Computed values

Within HSE06 on r2SCAN geometries, an O atom (bonded to 2 In and 1 Zn; to 2 In and 2 Zn without the defect; 3.46 Å from the defect) at an O vacancy holding one H (charge +1; as H on metal; the missing O was bonded to 1 In and 2 Zn; nearest metals Zn at 1.9 Å, In at 2.0 Å, Zn at 2.0 Å, In at 3.2 Å and Zn at 3.3 Å) in amorphous In-Zn mixed oxide with a molar In-to-Zn ratio of 1:2 (remark: such values missed their lab check; a learned potential made the glass) is found to have a ¹⁷O quadrupole coupling constant (C_Q) of 5.71 MHz.